Simulation summary

* a-InGaZnO₄, Zn atom (bonded to 5 O; 3.63 Å from the defect) at an O vacancy holding one H (charge +1; as H on metal; the missing O was bonded to 3 In and 1 Ga; nearest metals In at 2.1 Å, In at 2.2 Å, Ga at 2.3 Å, In at 2.3 Å and Ga at 3.3 Å): LAK on r2SCAN geometries (remark: such values missed their lab check; a learned potential made the glass; the sign means little, as η is near 1) C_Q (e²qQ/h) of ⁶⁷Zn -21.7 MHz
* tetragonal (P42/nmc) Hf₀.₅Zr₀.₅O₂:Co with Co at a cation-site fraction of 3.12% and compensating V_O at an O-site fraction of 1.56%, no applied stress, one SQS realization with cell contents Zr₁₆Hf₁₅CoO₆₃: GGA-PBEsol (remark: the same calculation in r2SCAN+rVV10 missed its lab check; the cell is held, and may deform if free) mean static dielectric constant at fixed strain 68.0, smallest principal component of the clamped static dielectric tensor 20.2, intermediate principal clamped static permittivity ε^S 84.2, ε_max^S (static, largest principal value) 99.6
* the aqueous cleavage of the Si-Ge bond of SiH2(OH)-GeH3 (a cluster model of SiGe) by HF2⁻, 3 further explicit waters, etchant at 1 mol/L, associative path: ωB97M-V/SMD//B3LYP-D4 (remark: this method missed its lab check; the change with temperature is unreliable; ωB97M-V's barriers for Ge and SiGe are far above those from measured etch rates) overall free-energy barrier ΔG‡ (80 °C, largest climb from the reactants or any earlier minimum) 59.9 kJ/mol, lg(k/s⁻¹) per bond from Eyring theory at 80 °C and c(etchant) = 1 mol/L 4.0
* SiH(ads) on NiSi₂(111) with Si termination: rev-vdW-DF2 net QTAIM charge on the adsorbate 0.03 e, work function change upon adsorption at one adsorbate per 1.15 nm² -0.02 eV, upper end of the adsorbate's harmonic vibrational spectrum 2026 cm⁻¹